Task: estimate the r2SCAN result for an O atom (bonded to 3 Ga; 3.30 Å from the defect) at interstitial H (charge +1; as a hydroxyl; nearest metals Ga at 2.3 Å, Ga at 2.6 Å, In at 2.7 Å, Ga at 2.9 Å and Ga at 3.1 Å) in low-density non-crystalline InGaZnO4 (mass density 4.75 g/cm³) (remark: not checked against measurements; a learned potential made the glass; includes a lasting rearrangement of the glass; without the cell's charged background, about 0.2 eV higher per unit of positive charge; with the core hole its sign may differ).
Answer: initial-state contribution to the O 1s binding energy shift from the average over O atoms in the defect-free film 0.65 eV and ΔE_B(O 1s, initial state) with respect to the same site in the defect-free cell 0.17 eV